Simulation summary

When YCu₄Al₈ (space group I4/mmm) is calculated with r²SCAN, the bulk modulus B_0 is 114 GPa.
We ran r²SCAN on In₂BiAs (space group I4̄2d) and found that its bulk modulus B_0 is 45 GPa.
When HoTi₂Ga₄ (space group I4/mmm) is calculated with r²SCAN, the bulk modulus B_0 is 104 GPa.
We ran r²SCAN on MnCo₃Si₄ (space group R3) and found that its bulk modulus B_0 is 229 GPa.
We ran r2SCAN+rVV10 on cubic sodium thiophosphate and found that its bulk modulus B_0 is 29 GPa.
When HfZn₃Ga₃ (space group R3̄m) is calculated with r²SCAN, the bulk modulus B_0 is 88 GPa.
When Fe₆Ga₂B (space group P6̄2m) is calculated with r²SCAN, the bulk modulus B_0 is 161 GPa.
We ran r²SCAN on GdGaSn₂ (space group P4/mmm) and found that its bulk modulus B_0 is 65 GPa.
We ran r2SCAN+rVV10 on KLi2(OH)3 (space group P21/m) and found that its bulk modulus B_0 is 39 GPa.
We ran r²SCAN on Fe₃Sn₂Ge₃ (space group P1̄) and found that its bulk modulus B_0 is 77 GPa.
We ran r2SCAN+rVV10 on Rb₂CaCl₄ (space group I4/mmm) and found that its bulk modulus B_0 is 22 GPa.
We ran r²SCAN on CaBi₂O₅ (space group Pbca) and found that its bulk modulus B_0 is 81 GPa.